First-principles data

| crystal | system | theory | remark | result |
|---|---|---|---|---|
| amorphous Ta2O5 with 4.7 OH per nm², carrying the product of Ru(PhEt)(Et-chd) → RuC8H12* + C8H10* (and then C8H10 leaves to the gas) | reaction Ru(Et-chd)* + H2 → Ru(H2)* + Et-chd (with the co-reactant's H-H bond parted), cell footprint 1.27 nm² | r2SCAN+rVV10 | not checked against measurements; one patch of a glass that a learned potential made; the precursor's own reaction is doubtful; the slab has a lower form | reaction energy (from the separated reactants to the separated products) 0.97 eV |
| bare (100) face of TiN | reaction [C6H6N]* + TiBr4 → Br* + [C6H6N]TiBr3 at a full inhibitor layer of aniline (bound by aniline → C6H6N* + ½ H2; 4.5 per nm²), 10 Pa gas pressure, 1.78 nm² cell | transition-state theory on rev-vdW-DF2//r2SCAN+rVV10 | not checked against measurements; with estimated vibrations | Arrhenius activation energy of the reaction from the adsorbed state (400 °C) 2.23 eV; log10 of the rate constant of the reaction from the adsorbed state in s⁻¹ (400 °C) -4.7; log10 of the reaction probability per collision (400 °C) -19.6 |
| distorted bare cubic TaN(100) surface | reaction [C5H14NSi]* + HfCl4 → Cl* + [C5H14NSi]HfCl3* at a full inhibitor layer of (dimethylamino)trimethylsilane (bound by SiMe3(NMe2) → SiC5H14N* + ½ H2; 1.9 per nm²), cell footprint 1.54 nm² | r2SCAN+rVV10 | not checked against measurements; from a constrained structure, not a true saddle; its electronic state is in doubt; other bonds change too; the ideal slab's distortion is peculiar to this cell; the true top may be higher | transition-state energy (relative to the separated reactants) 1.57 eV; activation barrier (from the adsorbed state) 4.35 eV |
| amorphous HfO2 with 6.7 OH per nm² | reaction O-H* + GaMe3 → O-GaMe2* + CH4 (GaMe3 = trimethylgallium) at a full inhibitor layer of aniline (bound by aniline + OH* → C6H6N* + H2O; 4.2 per nm²), less one molecule per cell,, 1.19 nm² cell, gas at 10 Pa | transition-state theory on HSE06-D3(BJ)//r2SCAN+rVV10 | not checked against measurements; one patch of a glass that a learned potential made; with estimated vibrations | Arrhenius activation energy of the reaction from the adsorbed state (250 °C) 0.48 eV; log10 of the rate constant of the reaction from the adsorbed state in s⁻¹ (250 °C) 4.0; log10 of the reverse rate constant in s⁻¹ (250 °C) -7.9; Arrhenius activation energy of desorption of the gaseous product (250 °C) 0.07 eV; log10 of the rate constant of desorption of the gaseous product in s⁻¹ (250 °C) 12.0; log10 of the reaction probability per collision (250 °C) -5.9 |